Computed values

a-Ga0.8Hf0.2O1.37N0.15 in contact with Si | r²SCAN (remark: a learned potential made the glass; this method failed its lab check) | mass density of the insulator 5.940 g/cm3 | electronic contribution to the insulator's dielectric constant 3.749
a-Ta0.8B0.2O2.3 in contact with Si3Ge | r²SCAN (remark: a learned potential made the glass; this method failed its lab check) | mass density of the insulator 6.099 g/cm3 | electronic contribution to the insulator's dielectric constant 3.602
amorphous Tb1O0.91N0.39 on GaAs | r²SCAN (remark: a learned potential made the glass; this method failed its lab check) | mass density of the insulator 7.853 g/cm3 | electronic contribution to the insulator's dielectric constant 4.732
a-CaHfO3 in contact with Si | r²SCAN (remark: a learned potential made the glass; this method failed its lab check) | mass density of the insulator 5.965 g/cm3 | electronic contribution to the insulator's dielectric constant 3.475
a-La0.8Al0.2O0.91N0.39 in contact with 1L-WS2 | r²SCAN (remark: a learned potential made the glass; this method failed its lab check) | mass density of the insulator 5.665 g/cm3 | electronic contribution to the insulator's dielectric constant 4.818
a-Si0.6Al0.4O0.4N0.93 in contact with 4H-SiC | r²SCAN (remark: a learned potential made the glass) | mass density of the insulator 2.749 g/cm3 | electronic contribution to the insulator's dielectric constant 3.464
a-Hf0.8P0.2O1.8N0.2 in contact with 1L-MoS2 | r²SCAN (remark: a learned potential made the glass; this method failed its lab check) | mass density of the insulator 7.039 g/cm3 | electronic contribution to the insulator's dielectric constant 3.594
a-Al0.6Er0.4O1.5 in contact with Si | r²SCAN (remark: a learned potential made the glass; this method failed its lab check) | mass density of the insulator 5.586 g/cm3 | electronic contribution to the insulator's dielectric constant 3.101
a-Be0.8Al0.2O1.1 in contact with 1L-MoS2 | r²SCAN (remark: a learned potential made the glass; this method failed its lab check) | mass density of the insulator 2.464 g/cm3 | electronic contribution to the insulator's dielectric constant 2.612
a-Si0.6Hf0.4O1.71N0.19 in contact with 4H-SiC | r²SCAN (remark: a learned potential made the glass) | mass density of the insulator 4.622 g/cm3 | electronic contribution to the insulator's dielectric constant 2.876
amorphous Y0.9La0.1O1.5 on 4H-SiC | r²SCAN (remark: a learned potential made the glass) | mass density of the insulator 5.035 g/cm3 | electronic contribution to the insulator's dielectric constant 3.780
amorphous Zn0.8Si0.2O0.87N0.22 on GaN | r²SCAN (remark: a learned potential made the glass) | mass density of the insulator 4.343 g/cm3 | electronic contribution to the insulator's dielectric constant 3.645